| Formula | Method | Interfacial energy [J m⁻²] |
|---|---|---|
| aluminum nitride (0001)/AuGa interface | r2SCAN meta-GGA | 1.71 |
| indium phosphide (110)/HfRh interface | r2SCAN meta-GGA | 0.17 |
| c-BN(110)/rhodium silicide interface | r2SCAN meta-GGA | 3.61 |
| gallium antimonide (001)/NbRh interface | r2SCAN meta-GGA | 0.45 |
| α-Ga2O3(0001)/ScGa2 interface | r2SCAN meta-GGA | -1.84 |
| 6H-SiC(0001)/titanium trialuminide interface | r2SCAN meta-GGA | 1.56 |
| zinc oxide (000-1)/AuZn interface | r2SCAN meta-GGA | 0.94 |
| InGaP2(001)/Au2Ga interface | r2SCAN meta-GGA | 0.27 |
| ScP on Ge(111) | r2SCAN meta-GGA | 0.26 |
| O-terminated diamond(110)/Pt2Te3 interface | r2SCAN meta-GGA | 2.26 |
| germanium(110)/CuGa2 interface | r2SCAN meta-GGA | 0.62 |
| α-Ga2O3(11-20)/potassium interface | r2SCAN meta-GGA | -0.66 |
| gallium arsenide (001)/HfGa2 interface | r2SCAN meta-GGA | 0.64 |
| AlGaN2(10-10)/Hf2Ga interface | r2SCAN meta-GGA | -0.77 |
| silicon(001)/Ti3Sb interface | r2SCAN meta-GGA | 0.17 |
| TiTe on GaN(0001) | r2SCAN meta-GGA | -0.93 |
| HfSi2 on α-Ga2O3(0001) | r2SCAN meta-GGA | -3.04 |
| PdSi on Ge(110) | r2SCAN meta-GGA | 0.56 |
| beryllium telluride (001)/PtIn2 interface | r2SCAN meta-GGA | 0.70 |
| In2AsP(110)/antimony interface | r2SCAN meta-GGA | 0.56 |
| Cd2SeTe(001)/copper interface | r2SCAN meta-GGA | 1.13 |
| CoSi2 on Si(110), with segregated Mo | r2SCAN meta-GGA | 1.00 |
| germanium(001)/niobium digermanide interface | r2SCAN meta-GGA | 1.09 |
| aluminum nitride (10-10)/molybdenum phosphide interface | r2SCAN meta-GGA | 2.72 |
| aluminum nitride (0001)/LaRh3 interface | r2SCAN meta-GGA | 1.66 |
| O-terminated diamond(001)/Pd3B interface | r2SCAN meta-GGA | -1.21 |
| Ta on Cd2SeTe(110) | r2SCAN meta-GGA | 0.67 |
| InGaAs2(110)/nitinol interface | r2SCAN meta-GGA | 0.24 |
| silicon(001)/rhodium silicide interface, with segregated Te | r2SCAN meta-GGA | 1.36 |
| indium arsenide (001)/HfIr3 interface | r2SCAN meta-GGA | 0.90 |
| SiGe(001)/scandium monoselenide interface | r2SCAN meta-GGA | 0.44 |
| silicon(111)/platinum silicide interface, with segregated Zr | r2SCAN meta-GGA | 0.42 |